{"formula": "β-Si3N4", "sg": "P63/m", "case": "Rh-for-Si substitution (Rh_Si), charge -2, spin 3/2, about Cs symmetry, nucleus: Rh with 4 N at 2.00 to 2.07 Å, part of the defect and with the most spin", "xc": "DD-PBE0 on HSE06 geometries", "remark": "transition-metal guests' couplings missed their lab check; the orbital term is left out, and may be large", "Fermi contact hyperfine coupling of ¹⁰³Rh [MHz]": 40.7, "anisotropic ¹⁰³Rh hyperfine constant b (A∥ = a + 2b) [MHz]": -4.32}
{"formula": "atomic H adsorbed on Si-terminated tetragonal WSi2(112) precovered with 9.6 N per nm²", "case": "1.24 nm² cell", "xc": "rev-vdW-DF2", "remark": "this method missed its lab check on clean surfaces; the surface itself rearranges; the layer has a lower arrangement that the search missed; may include a further rebuilding of the surface", "formation energy relative to H2(g) [eV]": -1.41, "change in adsorption energy relative to the clean surface (positive = weaker binding) [eV]": -0.84}
{"formula": "wurtzite GaN", "sg": "P63mc", "case": "Be on Ga's site next to F on N's site, charge -1, C1 but nearly Cs symmetry, local vibrational mode: the 3rd highest of 4, in a phonon gap", "xc": "RPBE at r2SCAN's lattice", "remark": "its lab check passed, but had no case like this", "harmonic frequency ω [cm-1]": 456}
{"formula": "splitting of surface-bound SiHCl3 into adsorbed SiHCl2 and one chlorine adatom on the silicon-terminated (10-12) face of TaSi2 precovered with 6.5 iodine atoms per square nanometer", "case": "simulation cell of 1.53 nm² in the surface plane", "xc": "r2SCAN+rVV10//rev-vdW-DF2", "remark": "the same calculation in rev-vdW-DF2 missed its lab check on clean surfaces' barriers; the surface itself rearranges; an adsorbed state may be short-lived; the layer rearranges into a higher form than its reference, and a lower one may exist; the search may have missed a lower arrangement of the layer", "activation energy (Ea) relative to the adsorbed reactant state [eV]": 3.22}
{"formula": "SiO2 on (001) silicon (model 3)", "case": "Si dangling bond (backed by three Si, a centre of the Pb family) with Sb in place of the Si near the interface, 0.9 angstroms inside the silicon from interface 1", "xc": "HISS", "remark": "one site in one model; not checked against measurements", "passivation reaction energy (negative if exothermic) exchanging atoms with rhombohedral Sb and Si (Fermi level at mid-gap of Si) [eV]": -1.00}
{"formula": "adsorbate-free rutile-type SnO2(110)", "case": "ordered monolayer of the carboxylic acid C12H25NO2 (R-COOH → RCOO* + H*, R = 11-aminoundecyl, H* on a surface anion), grafting density 4.66 molecules/nm², 2 per simulation cell", "xc": "optB88-vdW on rev-vdW-DF2 geometries", "remark": "this kind of calculation missed its lab check; sensitive to the slab's thickness; such changes were mostly too negative; not every molecule is bonded to the surface; protons moved, so the layer isn't quite the equation's product", "Φ_coated − Φ_uncoated (step in E_vac at zero band bending) [eV]": -3.22}
{"formula": "In-Zn-O in the amorphous phase (In:Zn at. ratio 1:2)", "case": "O atom (neighbours In at 2.04 Å (which has 5 O), In at 2.10 Å (6 O), In at 2.20 Å (5 O), Zn at 2.40 Å (5 O)), defect-free, melt-quenched sample 4, broadened by 1 eV, energy scale aligned to the experimental peak of ZnO", "xc": "r2SCAN with a full core hole", "remark": "such values missed their lab check; a learned potential made the glass", "energy of the 5th of 5 peaks in the oxygen K-edge X-ray absorption spectrum [eV]": 545.2}
{"formula": "Si(001)-2×1 with H termination", "case": "reaction GaCH3(g) + H* → GaH(CH3)* (insertion in a surface bond) at a surface Ge atom next to Ge, periodic cell with a 2.36 nm² cross section", "xc": "transition-state theory on HSE06-D3(BJ)//r2SCAN+rVV10", "remark": "not checked against measurements", "base-10 logarithm of the forward reaction rate constant (s⁻¹) from the adsorbed complex at 800 °C": 8.1, "base-10 logarithm of the forward reaction rate constant (s⁻¹) from the adsorbed complex at 1000 °C": 8.7}
{"formula": "α-cristobalite SiO2(101) with 4.9 single silanols per nm²", "case": "band of the bend of OH bonded to Si (the lower in wavenumber of 2 such; 2 modes per cell) at the reacting site before the step Ta-O-H* + HfCl4 → Ta-O-HfCl3* + HCl (earlier: TaCl5 binds at O-H and loses Cl as HCl, then H2O replaces the grafted group's Cl with OH, releasing HCl (four times)), 1.6 nm² cell", "xc": "r2SCAN+rVV10", "remark": "such values missed their lab check in r2SCAN+rVV10", "position of the band's lowest-lying mode in the harmonic approximation [cm-1]": 993, "harmonic frequency ω of the band's highest-frequency mode [cm-1]": 1009}
{"formula": "In2O3 in the amorphous state", "case": "mean spectrum of 8 random O atoms, defect-free, melt-quenched sample 5, broadened by 1 eV, energy scale aligned to the experimental peak of ZnO", "xc": "r2SCAN with half a core hole", "remark": "such values missed their lab check; a learned potential made the glass", "rising-edge energy at 0.25 Mb in the O K-edge absorption spectrum [eV]": 531.24, "intensity-weighted mean energy of the O K-edge absorption (528–548 eV) [eV]": 538.27, "oxygen K-edge absorption peak energy (1st of 2 peaks) [eV]": 533.5, "E_peak (O K-edge XAS, 2nd of 2 peaks) [eV]": 539.3}
{"formula": "H3O⁺-assisted hydrolysis of Ge(OH)3–OGe(OH)3 (a cluster mimicking GeO2) at the Ge–O bond in water", "case": "without additional explicit water molecules, etchant 1 mol L⁻¹, associative route", "xc": "LC-ωPBE-D3(BJ)/SMD//B3LYP-D4", "remark": "this method missed its lab check; with so few waters the separated reactants lie too high, so the etchant seems too reactive", "free energy of the pre-reaction complex with respect to the isolated reactants at 25 °C [kJ/mol]": -24.4, "relative Gibbs energy of TS1 (Ge-O bond forming and H transfer, 25 °C, separated reactants taken as zero) [kJ/mol]": 40.8, "G(adduct intermediate) − G(separated reactants) at 25 °C [kJ/mol]": -1.2, "Gibbs energy at 25 °C of the second transition state, where the germanium–oxygen bond breaks, referenced to infinitely separated reactants [kJ/mol]": 34.3, "Gibbs free energy of the product complex relative to the separated reactants at 25 °C [kJ/mol]": 9.5}
{"formula": "clean Mo(110) surface", "case": "band of the bend of CH bonded to two C and two Mo (mixed with the C-C stretch of CH bonded to two C and two Mo; the 3rd highest in wavenumber of 7 such; 2 modes per cell) at the reacting site before the step C5H5* → C5H4* + H* (earlier: Cp is adsorbed alone), lateral cell size 1.1 nm²", "xc": "r2SCAN+rVV10", "relative contribution of the named vibration to the band [%]": 71}